Calculated properties

| Formula | Symmetry | Functional | Remark | Calculated band gap [eV] |
|---|---|---|---|---|
| Hf₃MnSe₆ | R-3, No. 148 | DFT-r2SCAN | - | 0.0 |
| Y₄SiCSb | Cmcm, No. 63 | DFT-r2SCAN | - | 0.0 |
| LiV(HPO4)(PO4) | P21 | DFT-HSE06 | - | 2.7 |
| Pr3Os2O10 | C2/m | DFT-HSE06 | 4f levels left out | 0.0 |
| Ga₂Fr₂SeS₃ | P1, No. 1 | DFT-HSE06 | - | 3.9 |
| YB₁₂H₁₂ | C2/c, No. 15 | DFT-r2SCAN | - | 1.1 |
| InNa₃Cs₂O₄ | P2₁/c, No. 14 | DFT-HSE06 | - | 3.7 |
| RuULiO₆ | P-31c, No. 163 | DFT-HSE06 | - | 2.2 |
| ZnMo₄Nb₅ | P4/mmm, No. 123 | DFT-r2SCAN | - | 0.0 |
| InNb₁₂Sb₃ | Pmmm, No. 47 | DFT-r2SCAN | - | 0.0 |
| Mo₆SrTe₆ | P-6, No. 174 | DFT-HSE06 | - | 0.0 |
| C₁₅H₁₀O₃ | Cc, No. 9 | DFT-HSE06 | - | 3.0 |
| KFeP2S7 | C2 | DFT-HSE06 | - | 2.1 |
| PaNiCa₂O₆ | C2/m, No. 12 | DFT-HSE06 | - | 2.4 |
| Bi3GaS6 | Cmc21 | DFT-HSE06 | - | 2.1 |
| Rh₂TlNa₃O₆ | C2/m, No. 12 | DFT-HSE06 | - | 2.7 |